Simulation summary

* beta-hafnium nitride iodide: r2SCAN+D3 formation energy -1.6 eV per atom
* EuIrZn2Sb (space group #107): r²SCAN shear modulus 24 GPa, Young's modulus 64 GPa
* Cs3SbBr6 (space group #148): r2SCAN+rVV10 volume 43 Å³ per atom
* Cr5S3Cl4 (space group #8): r2SCAN+rVV10 magnetic moment 0.0 μB per atom
* Cs2NaCl3 (space group P63/mmc): r2SCAN+rVV10 density 2.88 g/cm³, cohesive energy 3.20 eV/atom
* Y2RhPd (space group #225): r²SCAN bulk modulus 106 GPa
* Ag2BaO2 (space group #141): GGA-PBE volume 19 Å³ per atom
* EuRhPt (space group #74): r2SCAN+U energy of the trivalent state above the divalent one 0.38 eV per ion, shrinkage in volume from the divalent to the trivalent state 2.8 %
* Na2SiSe3 (space group #12): r²SCAN calculated band gap 2.2 eV
* NaTl3W2O8 (space group #164): r²SCAN volume 18 Å³ per atom
* Cs2NaLaAs2 (space group #137): r²SCAN density 4.32 g/cm³, energy above competing phases -20 meV/atom, cohesive energy 2.96 eV/atom
* LiAg2TaTe4 (space group #23): r2SCAN+rVV10 energy above competing phases 54 meV/atom
* Mg5Pb (space group R-3m): r²SCAN volume 24 Å³ per atom
* Al2VO4(PO4) (space group #82): r2SCAN+U density 2.11 g/cm³, energy above competing phases 26 meV/atom
* Mg2PbP2 (space group #164), temperature: 300: Boltzmann equation in PET-MAD (on a structure that the potential relaxed and DFT didn't) mean lattice thermal conductivity at 300 K by the Boltzmann equation in a learned potential 1.10 W/(m K), lattice thermal conductivity in its best direction at 300 K by the Boltzmann equation in a learned potential 1.20 W/(m K), lattice thermal conductivity in its worst direction at 300 K by the Boltzmann equation in a learned potential 0.70 W/(m K), ratio of the best direction's lattice thermal conductivity to the worst's at 300 K by the Boltzmann equation in a learned potential 1.69, mean lattice thermal conductivity with one isotope of each element at 300 K by the Boltzmann equation in a learned potential 1.10 W/(m K), mean width of the phonons, as a share of their frequency, at 300 K by the Boltzmann equation in a learned potential 6.1 %
* NaAuSb (space group P63mc): r2SCAN+rVV10 volume 22 Å³ per atom
* CaLaV2O6 (space group R32), j: 0.64, bands: pbesol, kelvin: 600: PBEsol+DMFT on the frontier bands at 600 K with J = 0.64 eV, paramagnetic paramagnet's gap by DMFT on the frontier bands 0.0 eV, mass enhancement by DMFT on the frontier bands 2.6, electronic heat capacity coefficient γ by DMFT on the frontier bands, per formula unit 30.0 mJ/(mol K²), paramagnet's lasting local moment along one axis by DMFT on the frontier bands 1 μB, instantaneous local moment along one axis by DMFT on the frontier bands 1.45 μB
* Y4Fe3O12 (space group #2): r2SCAN+U (remark: the magnetic order is undecided) largest atomic moment 3.43 μB, magnetisation 0.00 T, lead of parallel spins over the best other order -7 meV per magnetic atom
* CaCdSi2O4(OH)4 (space group P1): r²SCAN magnetic moment 0.0 μB per atom
* Rb2HgZnF6 (space group #225): an optimally tuned hybrid with spin-orbit coupling calculated band gap 6.1 eV
* lithium zirconium nitride (Li2ZrN2) (space group #164): r²SCAN shear modulus 122.1 GPa, Young's modulus 285 GPa
* LaTe3 (space group Cmcm): optB86b-vdW volume 32 Å³ per atom
* Nb3V3RhGa (space group #146): GGA-PBE density 8.09 g/cm³, energy above competing phases 55 meV/atom, cohesive energy 5.91 eV/atom, states at Fermi level 1.17 per eV per atom
* Mg3CdS4 (space group #31): r²SCAN density 2.79 g/cm³, energy above competing phases 17 meV/atom, cohesive energy 3.70 eV/atom
* CdAuI3 (space group I4122): GGA-PBE calculated least direct gap 3.10 eV
* Ac3NS3 (space group #161): r²SCAN formation energy -2.2 eV per atom
* SrLaCr2O6 (space group #1): r2SCAN+U magnetic moment 0.0 μB per atom
* vacancy-ordered double perovskite rubidium hexabromotellurate (space group #225): rev-vdW-DF2 formation energy -1.1 eV per atom
* YTeI (space group #59): r2SCAN+D4 volume 39 Å³ per atom
* LiYCdAs2 (space group P3m1): r²SCAN formation energy -1.0 eV per atom
* xenon tetrafluoride (XeF4) (space group #14): r2SCAN+D4 volume 16 Å³ per atom
* CePtGe (space group #109): r²SCAN (remark: the magnetic order is undecided) magnetic moment 0.3 μB per atom